| compound | symmetry | system | observed | functional | remark | theoretical band gap [eV] |
|---|---|---|---|---|---|---|
| YAl2GaN4 | Cmmm | - | - | WC | - | 2.1 |
| HfSnSe4 | C2/m | keeping the HfSnS4 lattice | - | rev-vdW-DF2 | - | 0.0 |
| AlGaN2 | P3m1 | - | - | HSE06 | - | 3.8 |
| LaRhNiSnSb | P4/nmm | - | - | HSE06 | - | 0.0 |
| C9H8ClNO3 | P-1 | at 1.5 GPa | - | rVV10 | - | 2.8 |
| Al2B4NAs5 | Cm | - | - | r2SCAN | - | 0.2 |
| CO2 | Pnma | pressurized to 3 GPa | - | DD-RSH-CAM | - | 12.2 |
| ordered CdS0.75Se0.25 | Pm | [100], [001] shear strain component = +3% | - | TASK | - | 2.4 |
| Sc3Te4 | I-43d | - | - | HISS | - | 0.0 |
| Hf2Pt3Cu3 | Pmmm | pressurized to 6 GPa | - | HSE06 | - | 0.0 |
| PbSrTi2O6 | I-42m | pressurized to 4 GPa | Pb0.5Sr0.5TiO3 (alloy): optical gap = 3.55 eV (film) | HSE06 | - | 3.0 |
| EuAg2Si2 | I4/mmm | +1.6% (110) biaxial strain | - | r2SCAN | - | 0.0 |
| YB6 | Pm-3m | +2% (110) biaxial strain | - | HSE12s | - | 0.0 |
| In7GaSe4S4 | P3m1 | at 1 GPa | - | r2SCAN+D3(BJ) | - | 1.0 |
| Sc3As2S | P-3m1 | - | - | HSE06 | - | 0.0 |
| ordered TiPtS1.5Se2.5 | Pm | - | - | HSE06 | - | 0.4 |
| ordered Sr2Ag2As0.5P0.5Bi | P3m1 | - | - | M05-2X | doubtful | 2.1 |
| ordered Sc0.625Ga0.375N | Cmmm | - | - | DSH | - | 2.0 |
| Sn3Si3C8 | R3m | at 6 GPa | - | HSE06 | - | 0.0 |
| CSe2 | P42/mnm | - | - | DD-RSH-CAM | - | 4.1 |
| PbHg2Zn3Se6 | Pmm2 | - | - | GLLB-SC | - | 1.1 |
| perovskite TlMnF3 | - | +1% strain applied along the [001] axis | - | HSE06 | - | 4.3 |
| Rb2Li2RhO4 | C2/m | keeping the K2Li2RhO4 lattice | - | PBEsol+DMFT | - | 0.0 |
| MgCdZnSe3 | P63mc | pressurized to 1.5 GPa | - | evGW0@r2SCAN | - | 2.5 |